DFT results

Task: estimate the r2SCAN+D3(BJ)+SOC result for a (110) slab of cubic AlCs2F6Na (Fm-3m, cubic) (9.1 Å thin film) (remark: doubtful: it includes the strain energy of another functional's geometry).
Answer: γ_surf 0.52 J/m^2